formula & symmetry & case & method & remark & result \\
\hline
W2S3Se & Cm & two-dimensional crystal, 1 layer & rev-vdW-DF2 & - & cleavage energy 0.4 J/m² \\
Al4GaAsSb4 & Cm & - & DFT (r2SCAN) & - & energy of formation -0.3 eV per atom \\
CoNiAsSb & P3m1 & - & DFT-LDA & - & density of states within about 0.2 eV of the Fermi level 0.621 states/eV per atom; mean Fermi velocity 4.680 10⁵ m/s \\
IrTe2 & P-3m1 & Nb substituting for Ir, 16.7% Nb & PBE+D3(BJ) & - & lattice constant c 5.466 Å; mean distance from the doped site to its 6 nearest neighbours 2.812 Å; change in volume per atom 1.888 % \\
Rb2PtCl3Br3 & R3m & - & PET-OMAD-S (machine-learned potential) & - & elastic constant C44 5.75 GPa \\
L12 ZrIr3 & Pm-3m & (111) surface, 4.6 Å film & DFT-LDA & - & work function 4.5 eV \\
cobalt disilicide & - & (110)-oriented slab, about 9 Å thick, with W for the outermost Si & DFT (PBEsol) & - & density of states within about 0.2 eV of the Fermi level 0.884 states/eV per atom; spin polarisation near the Fermi level -7.82 %; largest spin moment on one atom 0.151 μB \\
CoAgSb2 & P-3m1 & - & DFT-LDA & - & bulk modulus 111 GPa \\
InGa2N3 & P63mc & - & hybrid DFT (HSE06) & - & calculated widest gap near the Fermi level 1.741 eV; calculated gap between filled and empty levels 1.741 eV \\
YTiSi & P4/nmm & neutral H interstitial defect, 24-atom cell, from the pure elements & DFT (PBE) & - & defect formation energy -0.7 eV \\
rutile-type magnesium fluoride & - & (001) surface, 6.2 Å film & WC & - & ionization potential 8.3 eV \\
Pb2HfTiO6 & I4/m & - & LDA+U & - & volume 13 Å³ per atom \\
In2SeS & P-3m1 & sheet, 1 layer & PBE+D3(BJ) & - & mean distance to the nearest neighbour 2.599 Å; height between the outermost atoms 5.284 Å; lattice constant a 3.950 Å \\
SiGeO4 & C222_1 & - & DFT (PBE) & doubtful: it includes the strain energy of another functional's geometry & energy of formation -2.1 eV per atom \\
Nb5Te4 & I4/m & (001) surface, 5.4 Å film & DFT (PBEsol) & - & surface energy 1.2 J/m² \\
TaTiRu3Co3 & P4mm & - & optB88-vdW & - & density of states within about 0.4 eV of the Fermi level 1.206 states/eV per atom \\